Computed values

[DFT-r2SCAN] amorphous Ga-Zn-O with Ga:Zn = 1:2, O atom (bonded to 1 Ga and 2 Zn at 1.81 to 1.90 Å) (the higher in coupling of 2 such), undefected host, quenched structure no. 7 (remark: such values missed their lab check; a learned potential made the glass): quadrupole coupling C_Q of ¹⁷O = 5.12 MHz, field-gradient asymmetry η = 0.29
[HSE06 on r2SCAN geometries] non-crystalline In–Ga–Zn oxide with [In]:[Ga]:[Zn] = 3:2:1, O atom (bonded to 4 In; 3.77 Å from the defect) at interstitial H (charge -1; as a hydroxyl; nearest metals In at 2.5 Å, In at 2.6 Å, Ga at 2.6 Å, In at 2.6 Å and In at 2.8 Å) (remark: such values missed their lab check; a learned potential made the glass; it may ionize in a larger cell; metals trap two of the electrons, and in HSE06 such forms are almost never as stable as charge +1): quadrupole coupling C_Q of ¹⁷O = 1.94 MHz
[DFT-r2SCAN] amorphous In-Zn-O with In:Zn = 2:1, O atom (bonded to 4 In; 2.90 Å from the defect) at an O vacancy holding two H (charge 0; as two H on metals; the missing O was bonded to 2 In and 2 Zn; nearest metals Zn at 2.1 Å, In at 2.3 Å, In at 2.5 Å, In at 3.0 Å and Zn at 3.3 Å) (remark: such values missed their lab check; a learned potential made the glass; includes a lasting rearrangement of the glass): quadrupole coupling C_Q of ¹⁷O = -2.75 MHz, field-gradient asymmetry η = 0.16
[DFT-r2SCAN] amorphous Ga-Zn-O with Ga:Zn = 5:1, O atom (bonded to 3 Ga at 1.85 to 1.92 Å), undefected host, quenched structure no. 6 (remark: such values missed their lab check; a learned potential made the glass): quadrupole coupling C_Q of ¹⁷O = 5.43 MHz, field-gradient asymmetry η = 0.46
[LAK on r2SCAN geometries] non-crystalline In–Ga–Zn oxide with [In]:[Ga]:[Zn] = 1:4:1, O atom (of a hydroxyl; neighbours Ga at 1.91 Å (which has 4 O), Zn at 2.19 Å (4 O), In at 2.37 Å (6 O); H at 0.989 Å; 0.99 Å from the defect) at interstitial H (charge +1; as a hydroxyl; nearest metals Ga at 2.3 Å, Zn at 2.3 Å, Ga at 2.4 Å, Ga at 2.5 Å and In at 2.8 Å) (remark: such values missed their lab check; a learned potential made the glass): quadrupole coupling C_Q of ¹⁷O = -4.94 MHz, field-gradient asymmetry η = 0.50
[LAK on r2SCAN geometries] amorphous In-Ga-Zn oxide (In:Ga:Zn = 2:1:3), O atom (bonded to 2 In and 2 Zn; 2.54 Å from the defect) at an O vacancy (charge 0; the missing O was bonded to 3 In and 1 Zn; nearest metals In at 1.9 Å, Zn at 2.3 Å, In at 2.4 Å, In at 2.5 Å and Zn at 2.8 Å) (remark: such values missed their lab check; a learned potential made the glass; it may ionize in a larger cell): quadrupole coupling C_Q of ¹⁷O = 1.87 MHz
[HSE06 on r2SCAN geometries] non-crystalline In–Ga–Zn oxide with [In]:[Ga]:[Zn] = 3:1:2, O atom (bonded to 3 In and 1 Zn; 3.37 Å from the defect) at an O vacancy holding one H (charge -1; as H on metal; the missing O was bonded to 1 In and 2 Zn; nearest metals Zn at 1.8 Å, In at 1.9 Å, Zn at 1.9 Å, In at 3.1 Å and Ga at 3.5 Å) (remark: such values missed their lab check; a learned potential made the glass; it may ionize in a larger cell; metals trap two of the electrons, and in HSE06 such forms are almost never as stable as charge +1): quadrupole coupling C_Q of ¹⁷O = 2.09 MHz
[DFT-r2SCAN] amorphous In-Ga-O with In:Ga = 2:1, O atom (bonded to 1 In and 2 Ga; 3.96 Å from the defect) at interstitial H (charge +1; as a hydroxyl; nearest metals Ga at 2.4 Å, In at 2.6 Å, Ga at 2.7 Å, In at 2.7 Å and Ga at 2.8 Å) (remark: such values missed their lab check; a learned potential made the glass): quadrupole coupling C_Q of ¹⁷O = 5.80 MHz, field-gradient asymmetry η = 0.55